DFT-HSE06 gives Zr(Ge)⁰ (9-fold site) in ZrRh6Ge4 (zirconium rhodium germanide) (space group P-6m2) (33 atoms per supercell, pure elements as reference) (remark: doubtful: it includes the strain energy of another functional's geometry) a formation enthalpy of 0.78 eV. DFT-PBEsol predicts that the (010) surface plane of CaAg3Ga3 intermetallic (space group P2_1/m) (t_film = 4.4 Å) has a specific surface energy of 0.88 J/m^2. DFT-HSE06 predicts that the (010) surface of Ba2CaUO6 (space group P21/c) (9.1 Å film) has a computed band gap of 3.39 eV. HISS gives Cu(Ni)⁰ (site 1 of 2) in Ni2CuAl3 intermetallic (space group P2_1/m) (24 atoms per supercell) a density of electronic states g(E) within roughly 0.4 eV on either side of the Fermi level of 0.199 states/eV per atom.